DFT results

With DFT (r2SCAN), we obtain for Sn3PbO8 (Pm) a mean distance from Pb to its 7 nearest neighbours of 2.222 Å and a mean distance from Sn to its 7 nearest neighbours of 2.152 Å.